Calculated properties

intermediate in the aqueous cleavage of the Si-O bond of Si(OH)3-OSO2OH (a cluster model of SiO2 in sulfuric acid) by H3PO4, 3 further explicit waters, etchant at 1 mol/L, associative path; at this point: adduct / B3LYP-D4/C-PCM / interatomic distance r(Si-O) for the bond to the departing group 1.850 Å
F-terminated Si(100)-(2×1) (one F per dimer atom), etch step (*Si)CF3 + HF(g) → *SiF + CHF3(g) (HF breaking the last C-Si back bond; once the site has reacted with 2 F2; C in place of the reacting Si atom), cell area 1.18 nm² / HSE06-D3(BJ)//r²SCAN+rVV10 (remark: its k-points omit Γ, so the gap may be too wide) / calculated band gap of the thin slab before the reaction step, including surface states 2.06 eV / pre-reaction highest occupied energy level of the slab with respect to vacuum -7.23 eV / E_LUMO (slab, before reaction, vs. vacuum) -5.17 eV / calculated thin-slab band gap including surface states at the transition state 1.87 eV
polar orthorhombic ZrO2 (space group Pca2_1) with 3.12% of the cations replaced by Ga and 1.56% of the anions replaced by F, stress-free, Zr31GaO63F SQS supercell, one configuration / DFT-PBEsol / average clamped static dielectric constant 26.4 / κ along the long axis a (static, fixed strain) 22.7 / b-axis static k value at fixed strain 28.5 / static k value along the polar c axis at fixed strain 28.1
AlN (P63mc), recoiling Al atom, wurtzite structure, bonded to 4 N, 192-atom cell at 0 K, kicked along [0.91 -0.22 -0.69 -1], 48° from pointing at a bonded neighbour, on a line that passes 0.9 Å from the N atom 4.3 Å ahead / r²SCAN molecular dynamics / max. PKA displacement (E_PKA = 11.9 eV) 1.63 Å / max. PKA displacement (E_PKA = 14.3 eV) 1.94 Å / max. PKA displacement (E_PKA = 17.2 eV) 2.39 Å / max. PKA displacement (E_PKA = 20.6 eV) 2.72 Å / max. PKA displacement (E_PKA = 24.8 eV) 2.99 Å / max. PKA displacement (E_PKA = 29.7 eV) 3.20 Å
the reaction Co(CO)3(NO)* → Co(CO)3* + NO* on Co(0001) / harmonic transition-state theory on rev-vdW-DF2 (remark: this method missed its lab check on barriers; a ligand is bound by another atom than usual; it probably has a faster way to split) / log10(kf/s⁻¹) at 200 °C 10.6 / log10(kf/s⁻¹) at 300 °C 11.1 / log10(kf/s⁻¹) at 400 °C 11.4 / log10 of the reverse rate constant in s⁻¹ at 300 °C, per site at unit coverages 8.1
gas-phase dissociative ionization e⁻ + nBuNH2 → nBu⁺ (rearranged) + NH2 + 2 e⁻, parent molecule: butylamine / CCSD(T)//ωB97X-D3(BJ) / thermochemical threshold at 0 K 10.72 eV
an As dangling bond (backed by one Al, one Ga and one In) near the interface of Al2O3 on As-terminated In0.5Ga0.5As(001), 1.1 Å into the In0.5Ga0.5As from interface 1, the upper As-terminated (001) face of In0.5Ga0.5As against Al2O3, total charge 0, reaction: As• + H2 → As-H + H / DFT-HSE06 (remark: one path at one site in one model; the released atom ends up bonded, not free; not checked against measurements) / IS energy referenced to the separated reactants, neutral dangling bond and gas-phase H2 0.35 eV / FS energy referenced to the separated reactants, neutral dangling bond and gas-phase H2 0.07 eV / ΔE(∞), reactants and products each at infinite separation 1.73 eV
S substituting for Si at the coincidence interface of Si-terminated CoSi2(111) with two sheets of graphene, substituting on the most open Si site, one solute atom per 1.10 nm², matched at 3:7 surface cells, rotated by 10.9°, graphene strained by 0.1% and 0.1% / r²SCAN+rVV10 (remark: not checked against measurements; an idealized interface, with no sites tried inside the graphene) / impurity segregation energy with respect to a substitutional lattice site in bulk CoSi2 (negative if bound) -1.92 eV
antipolar orthorhombic (Pbca) HfO2 with Sc on 18.8% of the cation sites and compensating vacancies on 4.69% of the O sites, stress-free, one quasi-random Hf26Sc6O61 cell / HSE06 on r²SCAN+rVV10 geometries (remark: not checked against measurements; the polar phase is strongly distorted; a more distorted form of the stress-free polar phase is lower) / energy relative to the polar orthorhombic Pca2_1 phase -6.0 meV per formula unit
a-InZnO (In:Zn = 1:3), O atom (bonded to 2 In and 2 Zn; 3.79 Å from the defect) at interstitial H (charge +1; as a hydroxyl; nearest metals Zn at 2.2 Å, Zn at 2.3 Å, In at 2.7 Å, In at 2.8 Å and Zn at 2.9 Å) / DFT-r2SCAN (remark: not checked against measurements; a learned potential made the glass; without the cell's charged background, about 0.2 eV higher per unit of positive charge; with the core hole its sign may differ) / initial-state O 1s binding energy relative to the average for oxygen in the defect-free film 0.14 eV / initial-state contribution to the O 1s binding energy shift, referenced to the same atom with no defect present 0.08 eV
amorphous InGaZnO4 of low density (5.53 g/cm³), O atom (bonded to 2 In and 1 Zn; 3.09 Å from the defect) at an O vacancy holding one H (charge +1; as H on metal; the missing O was bonded to 4 In; nearest metals In at 2.2 Å, In at 2.3 Å, In at 2.5 Å, In at 2.5 Å and Ga at 3.5 Å) / DFT-r2SCAN (remark: not checked against measurements; a learned potential made the glass; without the cell's charged background, about 0.2 eV higher per unit of positive charge; with the core hole its sign may differ) / initial-state O 1s binding energy relative to the average for oxygen in the defect-free film -0.20 eV / initial-state contribution to the O 1s binding energy shift, referenced to the same atom with no defect present 0.20 eV
missing O atom near the interface of an Al2O3 film on Al0.25Ga0.75N(0001), 2.9 Å deep in a-Al2O3 on N-face Al0.25Ga0.75N (000-1), interface 2, 3 Al neighbours, Fermi level at the Al0.25Ga0.75N valence-band maximum, chemical potential from the O2 molecule / HISS (remark: one site in one model; includes a wider rearrangement of the stack; a lower structure may be missing; not checked against measurements) / formation energy (q = +2) 1.42 eV
magnesia, Pd_Mg, Δμi = 0 for all elements, relative to the elemental phases / r²SCAN with HSE06 band edges (remark: not checked against measurements) / defect formation energy with EF halfway between the VBM and CBM 6.11 eV / defect charge state q (EF at midgap) 0.00 e
reaction Ti(NH3)Cp2* → Ti(NH3)(Cp)* + (Cp)* on N/Ti-terminated TiN(100) / r²SCAN+rVV10//rev-vdW-DF2 (remark: this method puts whole depositions too far uphill) / ΔEr (each adsorbed species calculated separately) 0.03 eV
AlMe3 adsorbed on amorphous Si2N2O with 1.7 NH2, 3.4 OH and 3.4 NH per nm², non-dissociative adsorption, θ = 0.85 nm⁻² / r²SCAN+rVV10 (remark: not checked against measurements; one small patch, and a learned potential made the glass; the surface is metastable, as it has a lower form) / binding energy relative to ½ Al2Me6(g) (negative = more stable than the free dimer) -0.87 eV
H2NCH2CH2NH2(g) dissociating to CH2NH2(g) + CH2NH2(g), parent molecule: ethylenediamine / CCSD(T)//ωB97X-D3(BJ) (remark: not checked against measurements) / bond dissociation energy D_0 3.23 eV
Si3Ge (P-4m2) with a substitutional B concentration of 1.9×10²⁰/cm³ (1.56% of Ge lattice sites), ordered alloy, neutral dopants in a periodic supercell, undoped r2SCAN lattice parameters, without SOC / DFT-r2SCAN (remark: the same calculation in HSE06 missed its lab check) / calculated energy gap change due to doping, between the band edges of host character 0.001 eV
a free-standing (010) film of 6 cation layers cut from polar orthorhombic (Pca21) ZrO2, polar axis c, with 1 HF taken up on each face per 27 Å² cell / HSE06 on r²SCAN+rVV10 geometries (remark: this method missed its lab check; sensitive to the arrangement of H; the k-mesh can miss a band edge) / IP (bulk VBM, average of both sides) 9.02 eV
one Ru atom adsorbed on 4% biaxially tensile-strained free-standing pristine graphene / RPBE on r²SCAN+rVV10 geometries (remark: not checked against measurements; assumes that the spin changes freely) / activation energy for penetration of the sheet from the site where it lands 6.85 eV
Si-O bond breaking by H2PO4⁻(aq) in SiO2 modeled as a SiF3-OSiH3 cluster, with 3 extra explicit water molecules and 1 M etchant, via an associative route other than the lowest route identified / ωB97M-V/C-PCM//B3LYP-D4 (remark: this method missed its lab check) / activation free energy at 25 °C (largest rise from the reactants or any earlier minimum) 38.2 kJ mol⁻¹
a-In–Ga–Zn–O with cation ratio In:Ga:Zn = 1:4:1, Ga atom (neighbours O at 1.83, 1.84, 1.87 and 1.90 Å; nearest metal Ga at 2.87 Å; 2.75 Å from the defect) at interstitial H (charge +1; as a hydroxyl; nearest metals Ga at 2.5 Å, In at 2.7 Å, Ga at 2.8 Å, In at 3.1 Å and Ga at 3.2 Å) / LAK ΔSCF on r²SCAN geometries (remark: not checked against measurements; a learned potential made the glass; without the cell's charged background, about 0.2 eV higher per unit of positive charge) / Ga 2p core-level binding energy shift relative to the Ga average in the defect-free film 0.11 eV
hydroxylated monoclinic HfO2(-111) surface (2.3 terminal OH/nm², 2.3 bridging OH/nm²), C atom (in C7H9Ru; bonded to 3 C and Ru) of the adsorbed product of the step O-H* + Ru(EtCp)(dmpd) → O-Ru(EtCp)* + Hdmpd (dmpd = 2,4-dimethylpentadienyl), areal coverage of 0.76 per square nanometer / r²SCAN ΔSCF on r²SCAN+rVV10 geometries (remark: not checked against measurements; the product may have lower forms) / core-level C 1s binding-energy shift (relative to C bonded to 3 C and Ru in gaseous Ru(EtCp)(dmpd), 1.42, 1.43, 1.50 and 2.23 Å from its heavy neighbours) 0.04 eV / initial-state part of the C 1s shift (relative to C bonded to 3 C and Ru in gaseous Ru(EtCp)(dmpd), 1.42, 1.43, 1.50 and 2.23 Å from its heavy neighbours) 0.91 eV / final-state (screening) part of the C 1s shift (relative to C bonded to 3 C and Ru in gaseous Ru(EtCp)(dmpd), 1.42, 1.43, 1.50 and 2.23 Å from its heavy neighbours) -0.87 eV
single copper adatom on copper (111) with indium on a quarter of the top-layer lattice sites / DFT-PBEsol (remark: not checked against measurements; the added element's arrangement is assumed) / hopping barrier along the easiest diffusion direction 0.494 eV / barrier for replacement of a surface-layer atom by the adatom (exchange process) 0.869 eV
Sn(OH)3-NHSn(OH)3 + HF2⁻ reaction in water (Sn–N cleavage, cluster model of an oxidized Sn nitride surface), extra explicit waters: 3, etchant: 1 M, path: new group binds to the metal first / PBE0-D3(BJ)/SMD//B3LYP-D4 (remark: this method missed its lab check; includes the metal's uptake of water; the metal may hold too few waters; forms with a further bridge, which can be much lower, were left out) / reactant-complex free energy at 25 °C, referenced to the free reactants -91.4 kJ mol⁻¹ / G_rel of the Sn–F bond-forming, H-transfer transition state TS1 (25 °C, zero at separated reactants) -70.2 kJ mol⁻¹ / relative Gibbs energy of intermediate 1 (bond intact, new group other than H2O on the metal center, 25 °C, separated reactants = 0) -115.1 kJ mol⁻¹ / free energy of the second transition state (Sn–F bond formation and hydrogen transfer) with respect to the isolated reactants at 25 °C -64.7 kJ mol⁻¹ / ΔG(separated reactants → Int2) at 25 °C, with the bond still intact and a new ligand other than water on the metal -118.9 kJ mol⁻¹ / G(TS3, Sn-N breaking) − ΣG(isolated reactants) at 25 °C -60.9 kJ mol⁻¹